DFT results

crystal	space group	system	theory	remark	net magnetic moment μ [Bohr magnetons per atom]
Co3PdNi2	P4/mmm	(101) surface, 4.9 Å film	DFT (r2SCAN)	-	1.29
TiCoRh	P2/c	-	DFT (r2SCAN)	doubtful: it relaxed to a cell whose proportions differ from the given one's by over 8%	0.37
ZrMnGe	I4/mmm	-	r2SCAN+rVV10	-	1.22
FePtPdNi	I4̄m2	-	hybrid DFT (HSE06)	-	1.35